hydrogenated amorphous silicon carbon nitride (SiCN:H) with 39 at.% H (model composition Si36N22C28H54), reaction Si-CH3 + HCl → Si-Cl + CH4 of one molecule with one Si-CH3 bond, at one 1.87 Å bond picked as typical, with the attacked Si bonded to 1 H and 3 C, and the leaving C to 3 H and 1 Si at angles of 105°, 113° and 114° to the bond; transition-state theory on r²SCAN+rVV10 (remark: not checked against measurements; the glass is a bond-switching model; the highest of 2 saddles; a higher saddle may lie on the way; no tunnelling or back reaction); log10 of the prefactor in s⁻¹ (including the zero-point term, 900 °C) 13.2
organosilicate glass (SiCOH) with two methyl groups to three Si (modelled as Si27C18O45H54), reaction Si-CH3 + H2 → Si-H + CH4 of one molecule with one Si-CH3 bond, at one 1.83 Å bond picked as typical, with the attacked Si bonded to 3 O and 1 C, and the leaving C to 3 H and 1 Si at angles of 109°, 111° and 112° to the bond; transition-state theory on r²SCAN+rVV10 (remark: not checked against measurements; the glass is a bond-switching model; other bonds change too; no tunnelling or back reaction); log10 of the prefactor in s⁻¹ (including the zero-point term, 900 °C) 9.9